According to r²SCAN, monoclinic K2NpPd2S4 [#12] has a field gradient Vzz (K) of -1.18 ×10²¹ V/m², a field gradient's asymmetry (K) of 0.47, a quadrupole coupling size (K) of 1.72 MHz and a highest NQR line (K) of 0.891 MHz.

At the r2SCAN+rVV10 level, tetragonal As2BaSi [#122] shows a calculated band gap of 0.77 eV.

According to r²SCAN, Sr3Au2Ga4 [C2/m] has a unscreened plasma energy of free electrons of 3.94 eV, a least unscreened plasma energy over polarisations of 3.15 eV, a lowest plasmon of 11.50 eV, a plasmonic quality −ε1/ε2 at 633 nm of 0.81, a sunlight absorbed by an opaque piece of 37 % and a daylight through a 10 nm film of 40 %.

At the r²SCAN level, orthorhombic Mg13Sc3 [#38] shows a states at the Fermi level per eV per atom of its element (Sc 3d) of 1.88.

At the r²SCAN level, MgZr4 [I4/m] shows a shear modulus of 36.0 GPa, a Young's modulus of 93.9 GPa, a Poisson ratio of 0.30, a density of 5.64 g/cm³, a hydrostatic bulk modulus of 79.8 GPa and a universal anisotropy index of 1.1.

At the r²SCAN level, tetragonal IrRhTaV [#119] shows a colour CIELAB (L*) of 80, a colour CIELAB (a*) of 0.00, a colour CIELAB (b*) of -3 and a colour CIELAB (C*) of 3.

At the r²SCAN level, monoclinic CoO5RuSr [#15] shows a mean spins with what they induce (Co) of 3.51 μB and a mean spins with what they induce (Ru) of 2.51 μB.

At the r²SCAN level, cubic Ba3Nb4O12 [#229] shows a quadrupole coupling size (Nb) of 21.0 MHz, a highest NQR line (Nb) of 3.50 MHz, a field gradient Vzz (O) of 1.41 ×10²¹ V/m², a field gradient's asymmetry (O) of 0.79, a quadrupole coupling size (O) of 0.871 MHz and a highest NQR line (O) of 0.238 MHz.

At the r2SCAN+rVV10 level, monoclinic Bi2GeSeY4 [#10] shows a states at the Fermi level of 0.14 per eV per atom.

According to r2SCAN+rVV10, monoclinic BrCl2La [#11] has an energy above hull of 0.0 meV/atom, a cohesive energy of 4.77 eV/atom and a density of 4.35 g/cm³.

According to r²SCAN, Ni5Ir2Ga [Fmmm] has a unscreened plasma energy of free electrons of 4.49 eV, a least unscreened plasma energy over polarisations of 4.19 eV, a lowest plasmon of 15.17 eV, a plasmonic quality −ε1/ε2 at 633 nm of 0.42, a sunlight absorbed by an opaque piece of 30 % and a daylight through a 10 nm film of 17 %.

According to r²SCAN, LaPd2PtP [P4/nmm] (remark: metallic, and in good metals electrons carry most of the heat) has a bulk over shear modulus of 2.77, a longitudinal sound speed of 4.44 km/s, a transverse sound speed of 2.19 km/s, a mean sound speed of 2.46 km/s, a Debye temperature of 277 K and a minimum lattice thermal conductivity of 0.70 W/(m K).

According to r²SCAN, rhombohedral K2O12W3Zr [#166] has a quadrupole coupling size (Zr) of 4.38 MHz, a highest NQR line (Zr) of 1.31 MHz, a field gradient Vzz (W) of -24.3 ×10²¹ V/m² and a field gradient's asymmetry (W) of 0.53.

According to r²SCAN, cubic Ir3O9Sr2 [#197] has a magnetisation of 0.12 T and a spin polarisation at Fermi level of -23 %.

According to r²SCAN, rhombohedral Cu7Sc2 [#166] has a volume of 14.0 Å³ per atom.

According to r²SCAN, rhombohedral Ag5Sr2Zn12 [#166] has a formation energy of -0.15 eV per atom.

At the r²SCAN level, rhombohedral Mn3NiZr2 [#166] shows a quadrupole coupling size (Mn) of 25.8 MHz, a highest NQR line (Mn) of 7.74 MHz, a field gradient Vzz (Ni) of -2.61 ×10²¹ V/m², a field gradient's asymmetry (Ni) of 0.00, a quadrupole coupling size (Ni) of 10.2 MHz and a highest NQR line (Ni) of 5.11 MHz.

According to HSE06, rhombohedral B2BaGeO6 [#148] has a calculated least direct gap of 6.39 eV and a calculated band gap with spin-orbit coupling of 6.14 eV.

According to r²SCAN, tetragonal Au2MgPd [#119] has an electrons per atom (filled shells, Pd 4d) of 9.6, a band centre from the Fermi level (filled shells, Pd 4d) of -2.58 eV, an electrons per atom (filled shells, Au 5d) of 9.8 and a band centre from the Fermi level (filled shells, Au 5d) of -4.68 eV.

According to r2SCAN+rVV10, C18H9Cl2F3N4O [P21] has a nearest neighbours (C–C) of 1.38 Å and a nearest neighbours (C–Cl) of 1.72 Å.

At the r²SCAN level, BaMg2Cu [Cmcm] shows a field gradient Vzz (Ba) of 4.18 ×10²¹ V/m², a field gradient's asymmetry (Ba) of 0.40, a quadrupole coupling size (Ba) of 23.8 MHz, a highest NQR line (Ba) of 12.2 MHz, a field gradient Vzz (Mg) of 1.11 ×10²¹ V/m² and a field gradient's asymmetry (Mg) of 0.56.

At the r²SCAN level, rhombohedral NSnTi2 [#160] shows a states at the Fermi level of 0.54 per eV per atom.

At the r²SCAN level, monoclinic In3Mg2Ni2 [#12] shows a states at the Fermi level of 0.30 per eV per atom.

According to HSE06, Ba2UZrO6 [C2/m] has a calculated least direct gap of 2.41 eV.